Calculated properties

Calculations on monoclinic La6As2SbBi3 in C2/m, No. 12 with r2SCAN yield a shortest bond length from Bi to its first coordination sphere of 3.259 Å and a longest Bi–neighbour distance in the first coordination sphere of 3.331 Å. With PET-OMat-S (machine-learned potential), we obtain for Ti3Mo2C2N3 in R3m an isotropic shear modulus μ (Hill approximation) of 133.5 GPa, an isotropic Young's modulus in the Voigt–Reuss–Hill (VRH) scheme of 343.8 GPa, an elastic tensor component C11 of 443.6 GPa, an elastic tensor component C12 of 165.7 GPa, an elastic tensor component C13 of 200.6 GPa and an elastic tensor component C33 of 405.1 GPa. Calculations on hexagonal Cd-Li compound CdLi5 in P-62m, No. 189 with vdW-DF2 yield a DOS within ~0.2 eV of EF of 0.420 states/eV per atom. Calculations on orthorhombic Sc2GeSe in Pmmn, No. 59 with SOGGA yield a DOS within ~0.4 eV of EF of 0.270 states/eV per atom.